Crystal	Theory	Remark	Migration barrier of the interstitial H [eV]
bulk diffusion of H in Ru	PBEsol	the same calculation in r2SCAN missed its lab check	0.58